First-principles data

AlHO₅S (space group C2/c, monoclinic); DFT (r2SCAN); formation energy: -2.00 eV/atom
Ba₂In₂O₅ (space group Pmm2, orthorhombic); DFT (r2SCAN); elastic constant (C44): 42.8 GPa; elastic constant (C55): 53.2 GPa; elastic constant (C66): 59.2 GPa